Zr3SiO8(001) (I-42m) | band alignment (HSE06, as a correction to r2SCAN) (remark: about 0.4 eV less on a face of like energy) | Ev(InP) − Ev at the HSE06 level 3.12 eV
Tb3NiSi2 (Pnma) | r²SCAN | B0 83 GPa